Compound & Case & Method & Remark & Migration barrier into a neighboring W vacancy [eV] \\
\hline
Y on W's site in amorphous W36Si14N50 & mean over sites & r2SCAN & not checked against measurements; a learned potential made the glass; sites were chosen for an easy hop of the host's atom & 1.11 \\
Bi on W's site in amorphous W2C & mean over sites & RPBE on r²SCAN geometries & not checked against measurements; a learned potential made the glass; some hops don't start from their lowest state; only 2 sites gave a value; sites were chosen for an easy hop of the host's atom & 0.33 \\